First-principles data

| Formula | Case | Method | Remark | Initial-state O 1s core-level shift (CLS) from the mean O binding energy in the defect-free film [eV] | Initial-state O 1s core-level binding energy shift relative to the same atom in the defect-free structure [eV] |
|---|---|---|---|---|---|
| In-Ga-Zn oxide (amorphous, 2:1:1 metal atomic ratio) | O atom (bonded to 3 In and 1 Ga; to 2 In and 1 Ga without the defect; 2.68 Å from the defect) at interstitial H (charge -1; as H on metal; nearest metals In at 1.8 Å, Ga at 2.4 Å, In at 2.6 Å, In at 3.2 Å and Zn at 3.4 Å) | r²SCAN | not checked against measurements; a learned potential made the glass; usually not the lowest form at this charge; includes a lasting rearrangement of the glass; without the cell's charged background, about 0.2 eV higher per unit of positive charge; with the core hole its sign may differ | -0.02 | 0.23 |